Computed values

The band of the Hf-N stretch of N bonded to two C and Hf (mixed with the rock of CH3 bonded to C; rock of CH3 bonded to N; the higher in wavenumber of 2 such; 2 modes per cell) at the reacting site after the step N-H* + Hf(NEtMe)4 → N-Hf(NEtMe)3* + HNEtMe on α-cristobalite SiO2(101) with 4.9 NH2 per nm² (1.6 nm² cell) was studied in r2SCAN+rVV10 (remark: such values missed their lab check in r2SCAN+rVV10; one of several forms of this termination; the product may have lower forms), where its intensity-weighted band center in the harmonic approximation equals 567 1/cm and its harmonic wavenumber after deuteration (H → D) equals 489 1/cm.